Cd on the vanadium site in A15 AuV3 (substitution level 1/24) was studied in r²SCAN, where its substitution energy E_sub equals 0.94 eV.
rhombohedral KFeO3 (potassium iron oxide) in R-3m, No. 166 was studied in PET-OMat-S (machine-learned potential), where its c44 equals 16.54 GPa, its highest Gamma-point phonon wavenumber of the calculated cell equals 514.3 cm-1, its isotropic Poisson ratio (VRH) equals 0.263, its isotropic aggregate VP equals 4.781 km/s, its polycrystalline transverse sound velocity equals 2.712 km/s and its elastic-constant Debye temperature TD equals 369.8 K.
Co on the Zn site (site 2 of 3) in orthorhombic Y2AgZn4Al3 intermetallic in C222, No. 21 (substitution level 1/12) was studied in GGA-PBEsol, where its density of states within about 0.4 eV of the Fermi energy equals 0.486 states/eV per atom.
A neutral missing Rb atom in orthorhombic RbVSe2 (rubidium vanadium selenide) in Fddd, No. 70 (32-atom host supercell) was studied in GGA-PBEsol, where its density of states within about 0.4 eV of the Fermi energy equals 0.560 states/eV per atom, its spin polarization near the Fermi level equals -18.56 %, its total spin moment ms of the cell equals 4.987 μ_B and its largest local spin magnetic moment μ_spin equals 0.885 μ_B.